Rb3AuGe4 (space group Pmmn), temperature: 300; r2SCAN; c-axis phonon thermal conductivity κ_ph at T = 300 K (Boltzmann transport equation, r²SCAN meta-GGA): 0.80 W/m·K